zb-GaN:Zn,Ge with Zn on 4.17% and Ge on 4.17% of cation sites, unstressed, disorder represented by a single Ga44Zn2Ge2N48 quasirandom cell by GGA-PBEsol (remark: not checked against measurements) → a-axis lattice constant 4.499 Å
indium gallium oxide (amorphous, 1 In per 1 Ga), Ga atom (bonded to 4 O at 1.81 to 1.88 Å) (the higher in coupling of 2 such), melt-quench model no. 7, without defects by LAK on r2SCAN geometries (remark: such values missed their lab check; a learned potential made the glass) → gallium-71 quadrupolar coupling C_Q 19.1 MHz
In-Ga-Zn oxide (amorphous, 3:1:1 metal atomic ratio), In atom (neighbours O at 2.09, 2.11, 2.15 and 2.21 Å; nearest metal In at 3.15 Å; 2.01 Å from the defect) with the most spin in its sphere at an O vacancy with one H 3.0 Å away (charge 0; as H on metal; the missing O was bonded to 2 In, 1 Ga and 1 Zn; the metals nearest to the vacant site are In at 2.0 Å, In at 2.1 Å, In at 2.5 Å, Zn at 2.6 Å and Ga at 3.2 Å) by HSE06 on r2SCAN geometries (remark: a learned potential made the glass; this form is never the stable one in HSE06) → local s spin magnetization inside the PAW sphere 0.090 electrons, spin-up minus spin-down p occupancy of the atom's PAW sphere 0.063 electrons, d-orbital spin population in the atom's PAW sphere 0.010 electrons
the reactant complex of the gas-phase protolysis RuClF4 + HCl → RuCl2F3 + HF, quartet by ωB97M-V//ωB97X-D3(BJ) (remark: not checked against measurements) → relative enthalpy at 298 K (vs. separated reactants) -52.3 kJ mol⁻¹